Simulation summary

With r2SCAN on HSE06 geometries, we obtain for a titanium substitutional on hafnium next to interstitial hydrogen in HZO in Pc, No. 7 (polar orthorhombic phase, Hf and Zr in alternate (001) planes, charge -2, spin 1/2, about C1 symmetry, nucleus: Zr with 7 O at 2.05 to 2.25 Å, 3.42 Å from the atom with the most spin) (remark: not checked against measurements) a quadrupole coupling eQVzz/h of ⁹¹Zr of -20.8 MHz.
Calculations on Cl on O's site next to Ga on Zr's site in monoclinic ZrO2 in P21/c (charge +1, spin 1/2, on the O site with 3 Zr at a mean 2.09 Å, about C1 symmetry, nucleus: Zr with 7 O at 2.05 to 2.30 Å, 2.05 Å from the atom with the most spin) with DD-PBE0 on HSE06 geometries (remark: this charge is never the stable one) yield a quadrupole coupling eQVzz/h of ⁹¹Zr of 43.7 MHz and a net spin on the atom (in its Voronoi cell) of -0.019 electrons.